Simulation summary

1. Ga2ZnTe3S [No. 1]: r2SCAN+rVV10 calculated direct band gap with SOC 1.47 eV
2. Sr3Se2O6I2 [No. 5]: r2SCAN calculated direct band gap with SOC 4.46 eV
3. intermetallic BaCaPb [No. 62]: r2SCAN calculated direct band gap with SOC 0.36 eV
4. BiCdSe2Cl [C2/m]: r2SCAN+rVV10 calculated direct band gap with SOC 1.27 eV
5. cesium bismuth zinc selenide (Cs2Bi2ZnSe5) [No. 62]: r2SCAN+rVV10 calculated direct band gap with SOC 1.19 eV
6. TaOBrCl2 [No. 12]: r2SCAN+rVV10 calculated direct band gap with SOC 3.00 eV
7. PbCsI2Br [No. 140]: r2SCAN+rVV10 calculated direct band gap with SOC 0.70 eV
8. BaGa4Te7 [Pmn21]: r2SCAN+rVV10 calculated direct band gap with SOC 1.06 eV
9. cesium calcium antimonide (CsCaSb) [No. 129]: r2SCAN+rVV10 calculated direct band gap with SOC 2.05 eV
10. LaCeTaN4 [Cmcm]: r2SCAN calculated direct band gap with SOC 0.43 eV
11. MgRa2PoO6 [No. 225]: r2SCAN calculated direct band gap with SOC 0.86 eV
12. sodium rhenium nitride (Na5ReN4) [No. 59]: r2SCAN calculated direct band gap with SOC 2.47 eV
13. TaSn6OF15 [No. 9]: r2SCAN calculated direct band gap with SOC 3.87 eV
14. Na2SrThTe4 [P2/m]: r2SCAN+rVV10 calculated direct band gap with SOC 1.41 eV
15. Tl3Bi2InSe6 [C2/m]: r2SCAN+rVV10 calculated direct band gap with SOC 0.86 eV
16. half-Heusler ScAuSn [F-43m]: r2SCAN calculated direct band gap with SOC 1.33 eV
17. intermetallic RbMgSn [No. 12]: r2SCAN calculated direct band gap with SOC 0.39 eV
18. thallium silver protactinium sulfide (Tl2AgPaS4) [No. 10]: r2SCAN+rVV10 calculated direct band gap with SOC 0.49 eV
19. rubidium lead protactinium selenide (Rb3Pb2PaSe6) [No. 12]: r2SCAN+rVV10 calculated direct band gap with SOC 1.48 eV
20. CsRb3I4 [Cmmm]: r2SCAN+rVV10 calculated direct band gap with SOC 4.09 eV
21. barium lutetium gold oxide (Ba2LuAuO6) [No. 225]: r2SCAN calculated direct band gap with SOC 1.85 eV
22. cesium lithium tin sulfide (CsLiSnS2) [No. 12]: r2SCAN+rVV10 calculated direct band gap with SOC 1.92 eV
23. TlAgAcCl5 [C2/c]: r2SCAN+rVV10 calculated direct band gap with SOC 3.71 eV
24. cadmium zinc tin fluoride (Cd2ZnSnF8) [No. 65]: r2SCAN calculated direct band gap with SOC 3.17 eV
25. CsSiHTeSe [No. 8]: r2SCAN+rVV10 calculated direct band gap with SOC 1.58 eV
26. ScCuBaTeSe2 [No. 63]: r2SCAN+rVV10 calculated direct band gap with SOC 0.63 eV
27. HfSe2Cl12 [Fdd2]: r2SCAN+rVV10 calculated direct band gap with SOC 3.21 eV
28. TlCuThTe3 [Cmcm]: r2SCAN+rVV10 calculated direct band gap with SOC 1.33 eV
29. KLiThS3 [Cmcm]: r2SCAN+rVV10 calculated direct band gap with SOC 3.22 eV
30. SnHBr3 [No. 14]: r2SCAN+rVV10 calculated direct band gap with SOC 3.04 eV
31. cesium thallium cadmium fluoride (CsTlCdF6) [No. 74]: r2SCAN calculated direct band gap with SOC 2.70 eV
32. SrRa2PoO6 [No. 148]: r2SCAN calculated direct band gap with SOC 2.46 eV